## Sr₂SnPbO₆ (No. 123)
PBE results
formation energy: -1.87 eV per atom

## InScO₃ (No. 12)
PBEsol results
volume: 12.6 Å³ per atom

## CuAu-I ordered Ga₀.₅In₀.₅As, ε_biax = -1% in the (001) plane
PET-OMat-S (machine-learned potential) results
volume: 26.4 Å³ per atom

## CuI, atomically thin sheet
PBEsol results
lattice constant a: 4.083 Å
mean distance to the nearest neighbour: 2.579 Å
height between the outermost atoms: 3.809 Å